Simulation summary

## monoclinic hafnium(IV) oxide, complex formed by a Ta-for-Hf substitution and a Sr-for-Hf substitution, charge 0, spin 1/2, about C1 symmetry, nucleus: O with 2 Hf at 2.03 to 2.09 Å, 1 O at 2.08 Å and 1 Sr at 2.37 Å, with the most spin
DD-PBE0 on HSE06 geometries results
isotropic part of the ¹⁷O hyperfine tensor: -51.7 MHz
anisotropic ¹⁷O hyperfine coupling constant b (A∥ = a + 2b): -88.5 MHz
¹⁷O quadrupolar coupling constant CQ: -8.78 MHz
Voronoi atomic spin population ρ: 0.541 electrons

## alpha-aluminum(III) oxide, complex formed by an Y-for-Al substitution and a Hf-for-Al substitution, charge 0, spin 1/2, about C3 symmetry, nucleus: O with 3 Al at 1.81 to 1.96 Å and 1 Y at 2.09 Å, 4.05 Å from the atom with the most spin, mean of 3 alike
HSE results
isotropic part of the ¹⁷O hyperfine tensor: -1.57 MHz
anisotropic ¹⁷O hyperfine coupling constant b (A∥ = a + 2b): -0.83 MHz
¹⁷O quadrupolar coupling constant CQ: 3.31 MHz
EFG asymmetry parameter η: 0.75
Voronoi atomic spin population ρ: 0.007 electrons
p-orbital spin population in the atom's PAW sphere: 0.002 electrons